First-principles data

tetragonal Ga6InZn2 [P4/mmm, No. 123] by r²SCAN => number of 4s electrons per gallium atom in filled states 1.2, mean energy of the filled gallium 4s states measured from the Fermi level -5.49 eV, number of 4p electrons per gallium atom in filled states 2.0, mean energy of the filled gallium 4p states measured from the Fermi level -4.26 eV
Ca5Pb9MnSi9O33 [P-6] by r2SCAN+U => number of 3p electrons per silicon atom in filled states 0.9, occupied Si 3p band centre relative to the VBM -4.81 eV, number of 2p electrons per oxygen atom in filled states 5.1, occupied O 2p band centre relative to the VBM -3.29 eV
orthorhombic UYCsSe5 [Cmcm, No. 63] by r2SCAN+rVV10 => number of 4p electrons per selenium atom in filled states 4.5, occupied Se 4p band centre relative to the VBM -2.48 eV
triclinic C16H12N2O4PbS [P-1, No. 2] by r2SCAN+rVV10 => number of 2p electrons per nitrogen atom in filled states 3.5, occupied N 2p band centre relative to the VBM -4.69 eV, number of 1s electrons per hydrogen atom in filled states 0.7, occupied H 1s band centre relative to the VBM -6.13 eV, number of 6s electrons per lead atom in filled states 1.9, occupied Pb 6s band centre relative to the VBM -5.54 eV
tetragonal Pt3MnSr2As4 [P-4m2, No. 115] by r²SCAN => number of 4p electrons per arsenic atom in filled states 3.9, mean energy of the filled arsenic 4p states measured from the Fermi level -3.97 eV
rhombohedral Zr6CBi [R-3, No. 148] by r²SCAN => number of 6p electrons per bismuth atom in filled states 3.6, mean energy of the filled bismuth 6p states measured from the Fermi level -3.61 eV
monoclinic Sc2ErCs3Te6 [C2/m, No. 12] by r2SCAN+rVV10 => number of 5p electrons per cesium atom in filled states 6.0, occupied Cs 5p band centre relative to the VBM -9.08 eV, number of 5d electrons per erbium atom in filled states 1.9, number of 3d electrons per scandium atom in filled states 1.6, number of 5s electrons per tellurium atom in filled states 1.8, occupied Te 5s band centre relative to the VBM -10.43 eV
Mn4(C2O4)(PO4)2·2H2O [P21/c] by r2SCAN+U+rVV10 => number of 3p electrons per phosphorus atom in filled states 1.0, occupied P 3p band centre relative to the VBM -6.36 eV, number of 2p electrons per oxygen atom in filled states 5.0, occupied O 2p band centre relative to the VBM -4.55 eV
tetragonal Bi4AuRh [P4/mmm, No. 123] by r2SCAN+rVV10 => number of 6p electrons per bismuth atom in filled states 3.1, mean energy of the filled bismuth 6p states measured from the Fermi level -3.26 eV
C15H14ClCuN3O6 [P-1] by r2SCAN+rVV10 => number of 2p electrons per nitrogen atom in filled states 2.8, occupied N 2p band centre relative to the VBM -6.65 eV, number of 1s electrons per hydrogen atom in filled states 0.6, occupied H 1s band centre relative to the VBM -5.83 eV, number of 3d electrons per copper atom in filled states 9.2, occupied Cu 3d band centre relative to the VBM -2.42 eV
tetragonal Sn2Au4K [I-4c2, No. 120] by r²SCAN => number of 3p electrons per potassium atom in filled states 6.0, mean energy of the filled potassium 3p states measured from the Fermi level -14.89 eV, number of 5d electrons per gold atom in filled states 9.7, mean energy of the filled gold 5d states measured from the Fermi level -4.62 eV, number of 5s electrons per tin atom in filled states 1.6, mean energy of the filled tin 5s states measured from the Fermi level -7.48 eV
rhombohedral SnPb4Se5 [R-3m, No. 166] by r2SCAN+rVV10 => number of 4p electrons per selenium atom in filled states 4.6, occupied Se 4p band centre relative to the VBM -2.82 eV
monoclinic silver antimony disulfide (AgSbS2) [P2/c, No. 13] by r²SCAN => number of 4d electrons per silver atom in filled states 9.9, occupied Ag 4d band centre relative to the VBM -3.20 eV, number of 5s electrons per antimony atom in filled states 1.8, occupied Sb 5s band centre relative to the VBM -8.66 eV, number of 5p electrons per antimony atom in filled states 2.4, number of 3p electrons per sulfur atom in filled states 4.7
La2CuAl [P21/m] by r²SCAN => number of 3p electrons per aluminum atom in filled states 2.3, mean energy of the filled aluminum 3p states measured from the Fermi level -1.71 eV
rhombohedral TlMgP [R-3m, No. 166] by r2SCAN+rVV10 => number of 6s electrons per thallium atom in filled states 1.7, mean energy of the filled thallium 6s states measured from the Fermi level -5.78 eV, number of 6p electrons per thallium atom in filled states 1.3, number of 3p electrons per phosphorus atom in filled states 4.5, mean energy of the filled phosphorus 3p states measured from the Fermi level -2.79 eV
monoclinic RhSr2As2 [C2/m, No. 12] by r2SCAN+rVV10 => number of 4d electrons per rhodium atom in filled states 8.5, mean energy of the filled rhodium 4d states measured from the Fermi level -2.55 eV, number of 4s electrons per arsenic atom in filled states 1.7, mean energy of the filled arsenic 4s states measured from the Fermi level -10.71 eV, number of 4p electrons per arsenic atom in filled states 4.2, mean energy of the filled arsenic 4p states measured from the Fermi level -2.64 eV
triclinic C19H17NO2 [P-1, No. 2] by r2SCAN+rVV10 => number of 2p electrons per carbon atom in filled states 2.8, occupied C 2p band centre relative to the VBM -4.61 eV, number of 1s electrons per hydrogen atom in filled states 0.7, occupied H 1s band centre relative to the VBM -5.40 eV, number of 2p electrons per oxygen atom in filled states 4.6, occupied O 2p band centre relative to the VBM -3.64 eV
C20H11NO2 [C2/c] by r2SCAN+rVV10 => number of 2p electrons per nitrogen atom in filled states 3.3, occupied N 2p band centre relative to the VBM -6.81 eV
trigonal CrTeBr [P3m1, No. 156] by r2SCAN+rVV10 => number of 3d electrons per chromium atom in filled states 4.8, occupied Cr 3d band centre relative to the VBM -2.06 eV, number of 5s electrons per tellurium atom in filled states 1.8, occupied Te 5s band centre relative to the VBM -10.78 eV, number of 5p electrons per tellurium atom in filled states 4.3, occupied Te 5p band centre relative to the VBM -2.24 eV
monoclinic PdCuRbSe5 [P2_1/m, No. 11] by r²SCAN => number of 4p electrons per selenium atom in filled states 4.4, occupied Se 4p band centre relative to the VBM -3.23 eV
Sc6Rh5Ga [Immm] by r²SCAN => number of 3d electrons per scandium atom in filled states 1.8, mean energy of the filled scandium 3d states measured from the Fermi level -2.45 eV, number of 4d electrons per rhodium atom in filled states 8.4, mean energy of the filled rhodium 4d states measured from the Fermi level -2.80 eV, number of 4s electrons per gallium atom in filled states 1.3, mean energy of the filled gallium 4s states measured from the Fermi level -6.81 eV
orthorhombic MnSr4N4 [Pnma, No. 62] by r²SCAN => number of 3d electrons per manganese atom in filled states 5.3, occupied Mn 3d band centre relative to the VBM -3.14 eV, number of 2p electrons per nitrogen atom in filled states 4.5, occupied N 2p band centre relative to the VBM -2.40 eV
cubic InPtNi4 [F-43m, No. 216] by r²SCAN => number of 5p electrons per indium atom in filled states 2.5, mean energy of the filled indium 5p states measured from the Fermi level -4.38 eV
La3AuTe2 [C2/m] by r2SCAN+rVV10 => number of 5s electrons per tellurium atom in filled states 1.6, mean energy of the filled tellurium 5s states measured from the Fermi level -11.89 eV, number of 5p electrons per tellurium atom in filled states 4.4, mean energy of the filled tellurium 5p states measured from the Fermi level -3.59 eV